## ordered Zn0.75Cd0.25Te0.5Se0.5 (Cmm2)
r²SCAN results
hole mass (harmonic mean over directions): 0.250 m_e
energy of mixing from Zn3CdTe4 and Zn3CdSe4 in the P-43m structure: 21.89 meV/atom

## Sn3S2Se4 (C2/m), 2D sheet, N = 2 layers
r2SCAN+D3(BJ) results
hole mass (harmonic mean over directions): 0.360 m_e

## Ba2ZrSi2O8 (P4bm)
DFT-LDA results
hole mass (harmonic mean over directions): 2.616 m_e

## ZrSiC2 (P63mc)
GGA-PBE results
hole mass (harmonic mean over directions): 0.247 m_e
shear modulus (Hill average): 47.20 GPa
Young's modulus (Hill average): 128.7 GPa
elastic constant C11: 264.0 GPa
elastic constant C12: 90.53 GPa

## ordered WS0.5Se1.5 (C2/m)
rev-vdW-DF2 results
hole mass (harmonic mean over directions): 0.883 m_e

## LaB2O4Br (P-1)
GGA-PBEsol results
hole mass (harmonic mean over directions): 1.556 m_e

## In3Al2GaN6 (Cm)
PBEsol+D3 results
hole mass (harmonic mean over directions): 0.287 m_e
energy of mixing from InGaN2 and InAlN2 in the R3m structure: -0.962 meV/atom

## K8TiPbO8 (P1)
AM05 results
remark: doubtful
hole mass (harmonic mean over directions): 7.779 m_e

## SrCaTiSnO6 (I-4)
GGA-PBE results
remark: doubtful
hole mass (harmonic mean over directions): 2.196 m_e

## PbSn3O4 (Amm2), sheet, 2 layers
DFT-LDA results
hole mass (harmonic mean over directions): 1.690 m_e

## rhombohedral boron nitride
LDA (VWN) results
hole mass (harmonic mean over directions): 0.903 m_e

## ordered SrBiO2Br0.5Cl0.5 (Amm2)
GGA-PBEsol results
hole mass (harmonic mean over directions): 2.681 m_e

## Pb3Hf2TiO9 (Cm)
WC results
remark: doubtful
hole mass (harmonic mean over directions): 0.724 m_e

## ordered AlAs0.75P0.25 (Cm)
GGA-PBEsol results
hole mass (harmonic mean over directions): 0.314 m_e
energy of mixing from AlAs and AlP in the P63mc structure: 5.423 meV/atom

## Sc2Al3InN6 (C2/m)
DFT-LDA results
remark: doubtful
hole mass (harmonic mean over directions): 0.606 m_e

## Cs2PbSnI3Cl3 (Pmmm)
GGA-PBE results
hole mass (harmonic mean over directions): 0.128 m_e

## InGa3AlBP6 (P1)
r2SCAN+D3(BJ)-ATM results
hole mass (harmonic mean over directions): 0.274 m_e

## ordered Si1.5Ge1.5N4 (R-3m)
DFT-LDA results
hole mass (harmonic mean over directions): 0.809 m_e

## Cs2Au2I5Cl (I4mm)
r²SCAN results
hole mass (harmonic mean over directions): 0.155 m_e

## ordered SnS1.4Se0.6 (Cm)
PBE+D3(BJ) results
remark: doubtful
hole mass (harmonic mean over directions): 0.564 m_e

## ordered K1.5Na0.5Te (P-4m2)
GGA-PBE results
remark: doubtful
hole mass (harmonic mean over directions): 2.385 m_e

## ordered Na2Si0.5Ge0.5O3 (Cm)
AM05 results
hole mass (harmonic mean over directions): 3.810 m_e
energy of mixing from Na2SiO3 and Na2GeO3 in the Cmc21 structure: 4.183 meV/atom

## InGaSe2 (P63mc)
DFT-LDA results
hole mass (harmonic mean over directions): 0.119 m_e

## ordered InSe0.5S0.5 (P63mc)
DFT-LDA results
hole mass (harmonic mean over directions): 0.129 m_e